rev-vdW-DF2 predicts that a lone Fe atom adsorbed on Cl-covered Si(100)-2×1 (two Cl per dimer, one on each Si atom) (remark: the same calculation in r2SCAN+rVV10 missed its lab check on barriers; the adatom is metastable, as it's lower once it enters or rearranges the surface; it may sink or react before it hops; it lies within the top layers, so is no ordinary adatom) has an Ea for hopping along the fast-diffusion direction of 1.014 eV and an Ed (hopping, second easiest direction) of 1.358 eV. HSE06//r²SCAN+rVV10 predicts that a single In adatom on bare AlN(10-10) (remark: the same calculation in r2SCAN+rVV10 missed its lab check on barriers) has an Ea for hopping along the fast-diffusion direction of 0.154 eV and an Ed (hopping, second easiest direction) of 0.896 eV. RPBE gives a single Mn adatom on 1.5% biaxially tensile-strained Al(111) (remark: not checked against measurements) an Ea for hopping along the fast-diffusion direction of 0.039 eV. r²SCAN+rVV10 predicts that a single In adatom on monolayer 1T-SnS2 (remark: this method missed its lab check on barriers; may depend on the cell and k-mesh) has an Ea for hopping along the fast-diffusion direction of 0.127 eV.